{"formula": "initially bare Ir(111), after adsorbing 7.9 S per nm²", "case": "reaction 1/2 S2(g) → S(surface), 0.76 nm² cell", "xc": "RPBE//r²SCAN+rVV10", "remark": "r2SCAN+rVV10 missed its lab check", "ΔEr averaged over coverage from 0 to this value [eV]": -1.82, "coverage-averaged reaction energy, 5.2 nm⁻² → this coverage [eV]": -0.57}
{"formula": "gas-phase ion-pair dissociation e⁻ + LaH₂(OH) → LaH(OH)⁺ + H⁻ + e⁻", "xc": "CCSD(T)//ωB97X-D3(BJ)", "remark": "not checked against measurements", "thermodynamic energy threshold E_thr at 0 K [eV]": 7.37}
{"formula": "one Ru adatom on free-standing monolayer 1H-MoS₂ with a 21.8° pentagon-heptagon tilt boundary containing Mo-Mo bonds", "xc": "HSE06+rVV10 on r²SCAN+rVV10 geometries", "remark": "the same calculation in r2SCAN+rVV10 missed its lab check", "E_bind at the most favourable binding site, free-atom reference, positive when bound [eV]": 5.60, "transition-state energy for penetration relative to the free atom [eV]": -4.43, "energy at the global minimum site vs. adatom on the pristine sheet [eV]": -3.11, "energy change from an adatom on the pristine sheet to the transition state for crossing the sheet [eV]": -1.94}
{"formula": "bare Si(100), with buckled dimers (p(2×2)) versus dried amorphous SiO2, with strained, exposed Si and 1.4 free OH per nm²", "case": "initial uptake of AsH3 with no inhibitor, precursor pressure at the surface 10 Pa", "xc": "transition-state theory on r²SCAN+rVV10 (no better than guessing on published processes)", "remark": "this method missed its lab check on sticking probabilities; first steps on ideal surfaces, not a film's selectivity; one patch of a glass that a learned potential made; the limits are for a further step that takes 1 s or no time; the slab has a lower form; this approach missed its lab check on selectivity", "lower bound on log10 S at 600 °C (S being the uptake rate on bare Si divided by that on dried SiO₂)": 4.4, "upper limit at 600 °C of the common logarithm of the rate of uptake on the bare silicon surface normalized to that on dried SiO₂": 8.9}
{"formula": "cubic Mo₃Al", "sg": "Pm-3n, no. 223", "case": "unsupported (111) film with a thickness of 0.46 nm, made, 7-atomic-layer slab, Al termination on both surfaces, 300 K, current ∥ [1-21]", "xc": "PBEsol on rescaled r²SCAN geometries", "remark": "not checked against measurements", "ballistic conductance per unit width [G₀/nm]": 2.56, "ballistic conductance per unit area [×10¹⁵ S/m²]": 0.430, "Sharvin conductance per unit area relative to the bulk value": 0.850, "relative conductivity σ/σ_bulk (constant-τ approximation, same τ for both)": 0.319}
{"formula": "Cl in place of Al at the RuAl(110) / TiN(111) (N-terminated) coincidence interface", "case": "solute occupying the most open Al site, one per 1.64 nm², surface cells matched 13:21, rotated by 11.3°, TiN strained 1.7% and -1.2%", "xc": "r²SCAN", "remark": "not checked against measurements; an idealized interface, with no sites tried inside the TiN", "bulk-to-segregation-site energy difference for the solute, substitutional in bulk RuAl as reference (negative = exothermic segregation) [eV]": -0.36}
{"formula": "Si-doped tetragonal HfO₂ (P42/nmc) with 6.25% of the cation sites substituted", "case": "-1% biaxial strain relative to the polar phase's (111) plane, lowest-energy orientation for this phase, one Hf₃₀Si₂O₆₄ SQS cell", "xc": "r²SCAN+rVV10", "remark": "the tetragonal cell is distorted, and is tetragonal only on average", "volume per cation [Å^3]": 33.14, "average in-plane stress (positive = tensile, negative = compressive) [GPa]": 1.7}
{"formula": "Si₄O₅N₂ on a Si(001) substrate", "case": "Si dangling bond (backed by three Si, a centre of the Pb family) with added S near the interface, in the silicon, 0.9 Å away from interface 1", "xc": "HSE", "remark": "one site in one model", "net spin magnetic moment in charge state -1 [Bohr magnetons]": 0.00, "nearest-neighbour distance of the S atom (S–Si), q = -1 [Å]": 2.143, "IAO partial charge on S (charge state -1) [e]": -0.53}